Calculated properties

r²SCAN predicts that Nb6TeSe (Pm-3) has a V/N of 17.6 Å³ per atom.